Computed values

Fe2Au3Ni3 (space group P-4m2)
functional: MACE-MPA-0 (machine-learned potential)
bulk elastic modulus: 162 GPa

ZrTi<sub>3</sub>Si<sub>4</sub> (space group P2<sub>1</sub>/m, monoclinic), uniaxial strain ∥ [010]: +1.5%
functional: DFT (r2SCAN)
largest Zr–ligand distance in the first coordination shell: 2.839 angstrom
⟨ε<sub>⊥</sub>⟩: -0.423 %

Ag3Sb (space group Pmm2)
functional: SCAN
density of states N(E) averaged over approximately E<sub>F</sub> ± 0.2 eV: 0.279 states/eV per atom
avg. Fermi velocity v<sub>F</sub>: 9.661 10⁵ m/s

Co7NiSi8 (space group R3), +1.5% biaxial strain in the (0001) plane, other dimensions held
functional: DFT-PBEsol
density of states N(E) averaged over approximately E<sub>F</sub> ± 0.4 eV: 0.323 states/eV per atom
strain energy E<sub>s</sub>: 7.871 meV atom⁻¹
average of the two in-plane principal stresses (tension taken as positive): 7.750 GPa

ZrCl<sub>3</sub> (space group P6<sub>3</sub>/mcm, hexagonal), ε<sub>biax</sub> = -3.6% in the (10-10) plane
functional: PBE+D3(BJ)
length of lattice vector c: 5.782 angstrom
density: 3.359 g/cm3
mean nearest-neighbour distance: 2.525 angstrom
shortest bond length from Zr to its first coordination sphere: 2.519 angstrom
largest Zr–ligand distance in the first coordination shell: 2.530 angstrom
lattice strain perpendicular to the (10-10) planes: 1.985 %
lab value: unstrained ZrCl3 (phase not stated): density 3.05 g/cm³; unstrained ZrCl3 (β-TiCl3 type, P63/mcm): c = 6.14 Å (X-ray diffraction)

PtAu<sub>3</sub>Sn<sub>4</sub> (space group P2/m, monoclinic)
functional: DFT-PBEsol
density of states N(E) averaged over approximately E<sub>F</sub> ± 0.2 eV: 0.345 states/eV per atom

rhombohedral LaRbS2 (space group R-3m), (0001)-plane biaxial strain: +2%
functional: WC
frequency of the lowest Γ-point optical mode (negative values denote imaginary frequencies): 72.65 cm⁻¹

SnSi<sub>2</sub>O<sub>6</sub> (space group C2, monoclinic), ε<sub>biax</sub> = -1.2% in the (010) plane
functional: DFT-PBE
largest Si–ligand distance in the first coordination shell: 1.652 angstrom
lattice strain perpendicular to the (010) planes: 0.376 %

LiBeAs (space group P4/nmm, tetragonal), +2.25% biaxial strain in (110), no Poisson relaxation
functional: GW (G0W0@PBE)
computed bandgap: 1.8 eV

InGa<sub>2</sub>AlO<sub>6</sub> (space group R3, rhombohedral), uniaxial strain ∥ [0001]: -2%
functional: DFT-PBEsol
computed minimum direct energy gap: 2.548 eV

KBiRu<sub>2</sub>O<sub>6</sub> (space group Imm2, orthorhombic), -4.5% [001] uniaxial strain, lateral dimensions fixed
functional: DFT (r2SCAN)
mean nearest-neighbour distance: 2.045 angstrom
shortest bond length from K to its first coordination sphere: 2.425 angstrom
largest K–ligand distance in the first coordination shell: 2.597 angstrom

AuScSe<sub>2</sub> (space group P3m1, trigonal), ε<sub>biax</sub> = +2.4% in the (11-20) plane
functional: DFT-PBEsol
unit-cell parameter a: 4.332 angstrom
length of lattice vector c: 6.351 angstrom
density: 6.584 g/cm3
mean nearest-neighbour distance: 2.588 angstrom
shortest bond length from Se to its first coordination sphere: 2.547 angstrom
largest Se–ligand distance in the first coordination shell: 2.663 angstrom